NaTlGeF6 (space group F-43m); PBEsol; lowest optical phonon at the zone centre (negative if imaginary) 54.35 cm⁻¹
Cr2CN (space group P-3m1); r²SCAN; net magnetic moment 0.92 μB per atom
1T-HfS2, nanosheet, N = 3 layers; PBE0@PBE; ionization potential 7.25 eV
rutile HfO2(001) surface, 6.4 Å slab; LDA; electron affinity 2.66 eV [expt.: HfO2 (phase not stated): electron affinity = 2.7 eV]